DFT results

When P substituting for As (4-fold site) in CaPdAs2 (P21/m) (1 in 16) is calculated with optB88-vdW, the near-Fermi-level density of states (DOS, window half-width ≈ 0.4 eV) is 0.347 states/eV per atom. We ran LDA on the (11-20) facet of trigonal Ga₃AlPSb₃ (P3m1) (slab thickness = 10.5 Å) (remark: doubtful: it includes the strain energy of another functional's geometry) and found that its surface energy γ is 0.58 J m-2.